Calculated properties

compound & space group & case & method & remark & result \\
\hline
second transition state in the aqueous cleavage of the Sn-O bond of Sn(OH)3-OZn(OH)(H2O)2 (a cluster model of an oxide of In, Ga, Zn or Sn, such as IGZO or ITO) by H2O2 (keeping its O-O bond) & - & 3 further explicit waters, etchant at 1 mol/L, a path on which the metal first binds the new group; at this point: 2 H transfers & ωB97M-V/SMD//B3LYP-D4 & - & Sn-O Wiberg bond order (bond to the leaving group) 0.45; intrinsic atomic orbital charge on the leaving O -0.99 e \\
CuAu-I ordered In₀.₅Ga₀.₅As & P4̄m2 & complex of H in an interstitial position and H in an interstitial position, In and Ga in alternate (001) planes (the real alloy is mostly random), charge 0, Cs symmetry, local vibrational mode: the 2nd highest of 4, mainly a rattling of the whole H2 molecule & r2SCAN meta-GGA & less sure, as it changed much with one k-point & isotope shift of the harmonic wavenumber (D in place of H at both of the defect's H) -178.4 cm-1; harmonic H/D wavenumber ratio (D in place of H at both of the defect's H) 1.402 \\
the reaction Al(CH3CH(CH2)CH3)2(acac)* → Al(CH3CH(CH2)CH3)(acac)* + CH3CH(CH2)CH3* on Al-terminated NiAl(100) & - & acac: acetylacetonate & harmonic transition-state theory on optB88-vdW//rev-vdW-DF2 & the same calculation in rev-vdW-DF2 missed its lab check on barriers & log10 of the forward rate constant in s⁻¹ (200 °C) 7.6; log10 of the forward rate constant in s⁻¹ (300 °C) 8.4; log10 of the forward rate constant in s⁻¹ (400 °C) 9.1; log10 of the backward rate constant in s⁻¹ (300 °C, per site at unit coverages) 1.2; log10 of the reaction probability per collision from the gas (300 °C) 0.0 \\
MgO & - & Os substitutional on Mg, N↑ − N↓ equivalent to 1 μB at q = +1 and 0 μB at q = 0 & DD-r2SCAN & such values missed their lab check & vertical emission energy if radiative (electron capture at charge +1) 2.71 eV; vertical photoionization energy (electron release from charge 0) 5.21 eV; vertical emission energy if radiative (hole capture at charge 0) 3.41 eV; vertical photoionization energy (hole release from charge +1) 5.92 eV \\
dissociation of adsorbed CH₃NCH into adsorbed CH₃N and CH on the Al-terminated Ni₂Al₃(101̄1) surface & - & - & r2SCAN+rVV10//rev-vdW-DF2 & the same calculation in rev-vdW-DF2 missed its lab check & activation barrier from the adsorbed reactant 1.62 eV \\
amorphous ternary oxide containing gallium and zinc in a mole ratio of 2 to 1 & - & Ga atom (bonded to 4 O at 1.83 to 1.86 Å), defect-free, melt-quenched sample 8 & r2SCAN meta-GGA & such values missed their lab check; a learned potential made the glass & quadrupole coupling C_Q of ⁷¹Ga 10.0 MHz; field-gradient asymmetry η 0.57 \\
non-crystalline As₂Se₃ & - & reaction As-As + HCl → As-Cl + H-As of one molecule with one As-As bond, at the bond with the lowest-energy activated complex found & r2SCAN+rVV10 & barely checked against measurements; a learned potential made the glass; probably about 0.2 eV too low, to judge by coupled cluster on molecules; a higher saddle may lie on the way & activation barrier (from the molecule's lowest state beside the bond) 0.99 eV \\
polar Pca2₁ phase of Hf₀.₅Zr₀.₅O₂ with 6.25 cat.% Sn & - & epitaxially strained to the (111) plane of the polar phase at +2% biaxial strain, in its own lowest-energy orientation, single Hf₁₅Zr₁₅Sn₂O₆₄ SQS & r2SCAN+rVV10 & - & effective coordination number of Sn 6.0; mean bond length of Sn 2.093 Å; effective coordination number of Hf 6.6; mean bond length of Hf 2.137 Å; effective coordination number of Zr 6.6; mean bond length of Zr 2.152 Å \\